{"compound": "decomposition of SiH2CH3* to CH3* + SiH2* on the Si-terminated (10-11) facet of hexagonal-phase MoSi2", "method": "harmonic transition-state theory on r2SCAN+rVV10//rev-vdW-DF2", "remark": "the same calculation in rev-vdW-DF2 missed its lab check on barriers; the barrier may be far too high, as the path may not begin at the reactant's lowest pose", "log10 of the forward rate constant in s⁻¹ (200 °C)": 2.9, "log10 of the forward rate constant in s⁻¹ (300 °C)": 4.5, "log10 of the forward rate constant in s⁻¹ (400 °C)": 5.7, "log10 of the backward rate constant in s⁻¹ (300 °C, per site at unit coverages)": 2.6}
{"compound": "wurtzite Al0.67Sc0.33N with Ca on 2.08% of the cation sites and Hf on 2.08% of the cation sites", "system": "stress-free, one quasi-random Al30Sc16HfCaN48 cell, single domain", "method": "DFT-PBEsol", "remark": "not checked against measurements", "piezoelectric constant e33 [C/m²]": 2.77, "piezoelectric constant e31 [C/m²]": -0.75, "piezoelectric constant e15 [C/m²]": -0.25, "piezoelectric constant e31,f of a clamped film [C/m²]": -2.84}
{"compound": "OH-terminated m-HfO2(-111) (terminal OH: 2.3 nm⁻², bridging OH: 2.3 nm⁻²)", "system": "F atom (bonded to Mo; F-Mo 1.83 Å; one of 2 alike) of intact adsorbed MoF6, coverage 0.76 × 10¹⁴ cm⁻²", "method": "HSE06 ΔSCF on r2SCAN+rVV10 geometries", "remark": "not checked against measurements; partly dissociated, with a bond stretched by over 18%", "core-level F 1s binding-energy shift (relative to F bonded to Mo in gaseous MoF6) [eV]": -3.08}
{"compound": "amorphous InGaZnO4 (cooled at 270 K/ps)", "system": "11 O atoms (those within 4 Å of the defect) at interstitial H (charge -1; as H on metal; nearest metals Zn at 1.6 Å, In at 2.1 Å, Ga at 2.3 Å, Ga at 2.9 Å and Ga at 3.0 Å)", "method": "DFT-r2SCAN", "remark": "not checked against measurements; a learned potential made the glass; usually not the lowest form at this charge; without the cell's charged background, about 0.2 eV higher per unit of positive charge", "mean initial-state O 1s binding-energy shift (relative to the same atoms without the defect) [eV]": -0.17}
{"compound": "solid C9H27B3N6 (SMILES CN(C)B1N(C)B(N(C)C)N(C)B(N(C)C)N1C)", "system": "2 formula units per primitive cell of the P-1 molecular crystal", "method": "r2SCAN-D4//rev-vdW-DF2", "remark": "the same calculation in rev-vdW-DF2 missed its lab check on differences between like compounds", "static sublimation energy (no vibrations) [kJ/mol]": 108.1, "sublimation enthalpy at 298 K (estimated as the static energy minus 2RT) [kJ/mol]": 103.2, "D4 dispersion part of the static sublimation energy [kJ/mol]": 70.5}
{"compound": "gas-phase reaction Cu(C5Me5) → Cu + C5Me5", "method": "r2SCAN-D4//PBE0-D3(BJ)", "remark": "not checked against measurements", "bond dissociation enthalpy at 298 K [kJ/mol]": 171.4}
{"compound": "gaseous BH2(PH3)", "system": "name: dihydrido(phosphine)boron", "method": "r2SCAN-D4//ωB97X-D3(BJ)", "remark": "not checked against measurements", "vertical ionization energy [eV]": 7.18, "adiabatic ionization energy [eV]": 6.96, "adiabatic electron affinity (the anion is rearranged) [eV]": 2.68, "anion vertical detachment energy (the anion is rearranged) [eV]": 3.13}
{"compound": "Mo (110), bare", "system": "reaction Mo(C6H6)2 → C12H11Mo* + H* (by C-H scission), 1.12 nm² surface unit cell", "method": "optB88-vdW//r2SCAN+rVV10", "remark": "r2SCAN+rVV10 missed its lab check on barriers; a structure isn't fully relaxed; crowded by its periodic images", "transition-state energy (relative to the separated reactants) [eV]": -2.63}